Simulation summary

IGZO (P2/m), lithium–hydrogen defect pair (Li(Zn)–H(i)), Ga and Zn ordered in rows, charge +1, spin 1/2, about C1 symmetry, nucleus: In with 6 O at 2.14 to 2.29 Å and 1 H at 2.41 Å, 4.75 Å from the atom with the most spin by HSE => ¹¹⁵In nuclear quadrupole coupling constant 200 MHz, EFG asymmetry parameter η 0.45, spin density integrated over the atom's Voronoi cell 0.000 electrons, l = 0 projected spin population in the atom's PAW sphere -0.001 electrons, d-orbital spin population in the atom's PAW sphere 0.001 electrons
bixbyite indium(III) oxide, fluorine–hydrogen defect pair (F(i)–H(i)), charge +1, spin 1/2, about C1 symmetry, nucleus: In with 6 O at 2.10 to 2.22 Å, 2.22 Å from the atom with the most spin by HSE (remark: the defect's images may have set the spin's place) => ¹¹⁵In nuclear quadrupole coupling constant -135 MHz, EFG asymmetry parameter η 0.21, spin density integrated over the atom's Voronoi cell -0.002 electrons, l = 0 projected spin population in the atom's PAW sphere -0.009 electrons, local p-channel spin population (PAW-sphere projection) -0.003 electrons, d-orbital spin population in the atom's PAW sphere 0.010 electrons